First-principles data

- amorphous C63Si37 at 2.143 g/cm³: r²SCAN+rVV10 (remark: a learned potential made the glass) pressure P -4.7 GPa
- amorphous C0.48B0.26N0.26 (2.574 g/cc): r²SCAN+rVV10 (remark: a learned potential made the glass) pressure P 5.5 GPa
- amorphous C-B (40 at.% B, balance C, 2.356 g/cc): r²SCAN+rVV10 (remark: a learned potential made the glass) pressure P -1.4 GPa